Simulation summary

formula  space group  case  method  remark  result
bixbyite yttria  Ia-3, cubic  V_Y-mediated Si_Y diffusion, q=-2  HSE  -  migration barrier (in all three dimensions) 2.83 eV; top of the highest hop in which the guest moves 2.15 eV
olivine cobalt(II) orthosilicate  -  Co vacancy diffusion, ion charge: 2, path: the easiest  HSE06 on a learned potential's paths  -  migration barrier 0.71 eV
SiC  F-43m  Cu migration by the interstitial mechanism, 3C, charge +1  HSE  -  migration barrier (in all three dimensions) 1.69 eV
bulk 2H-tungsten diselenide  -  Li interstitial migration, q=+1  RPA+ on r2SCAN's orbitals  this method missed its lab check  migration barrier (within the (0 0 1) plane) 0.54 eV
β-silicon nitride  -  Ca interstitial migration, q=+2  RPA+ on r2SCAN's orbitals  this method missed its lab check  migration barrier (along [0 0 1]) 0.15 eV
GeO2  -  Y migration by the vacancy mechanism, rutile, on Ge's site, paired with a vacancy of Ge, charge -5  HSE  The guest and the vacancy have formal charges of one sign, so they may repel, and be kept together only by the definition; this method missed its lab check  migration barrier (within the (1 1 0) plane) 2.64 eV
C54 titanium disilicide  Fddd, orthorhombic  He interstitial migration  r²SCAN  -  migration barrier (in all three dimensions) 0.27 eV
bixbyite indium(III) oxide  -  Ag interstitial migration, q=+1  r²SCAN  this method missed its lab check  migration barrier (in all three dimensions) 1.25 eV